## PbSn3In4 (No. 121)
r2SCAN+SOC results
D(E) averaged from about 0.2 eV below to about 0.2 eV above E_F: 0.479 states/eV per atom

## AlBP2 (P-3m1), at 8 GPa
DFT (r2SCAN) results
D(E) averaged from about 0.2 eV below to about 0.2 eV above E_F: 0.265 states/eV per atom

## CoZnOSe (P3m1)
PBE+U results
D(E) averaged from about 0.2 eV below to about 0.2 eV above E_F: 0.178 states/eV per atom
average Fermi velocity: 2.019 10⁵ m/s
spin polarisation of the electronic states near the Fermi level: -44.09 %
maximum local spin moment: 2.576 μB

## orthorhombic PtSi (Pnma)
DFT-PBE results
D(E) averaged from about 0.2 eV below to about 0.2 eV above E_F: 0.233 states/eV per atom